Computed values

According to rev-vdW-DF2//r2SCAN+rVV10, the etch step (*O)SiF3 + Cl2(g) → *OCl + SiClF3(g) (Cl2 breaking the last Si-O back bond; once the site has reacted with 3 HF) on dehydroxylated α-quartz SiO$_2$(0001) with siloxane bridges (simulation cell of 1.44 nm²) (remark: not checked against measurements) has an energy change on adsorption of the intact reactant (negative if bound) of -0.21 eV, a ΣE(isolated products) − ΣE(isolated reactants) of 1.24 eV, an energy of the adsorbed products relative to the separated reactants of 1.03 eV and a desorption energy E$_{des}$ of the volatile product of 0.21 eV.